MACE-MPA-0 (machine-learned potential) run on Zn₂CdO₃ in Cmc2₁, (001) biaxial strain, ε = -2% finished: energy relative to the unstrained cell = 5.759 meV/atom, mean in-plane stress, positive in tension = -3.407 GPa
PBEsol run on ScGeSe₂I in I4̄m2, (001) biaxial strain, ε = -1.6% finished: energy relative to the unstrained cell = 3.191 meV/atom, mean in-plane stress, positive in tension = -1.126 GPa
PET-OMAD-S (machine-learned potential) run on orthorhombic tridymite (silicon(IV) oxide) in C222₁, under uniaxial strain of -4.5% in the [010] direction, other dimensions fixed finished: energy relative to the unstrained cell = 6.706 meV/atom, uniaxial stress, positive in tension = -3.132 GPa
EAM (force field) run on TiAl2 in Cmmm, -2% uniaxial strain along [010] finished: energy relative to the unstrained cell = 2.319 meV/atom, uniaxial stress, positive in tension = -2.205 GPa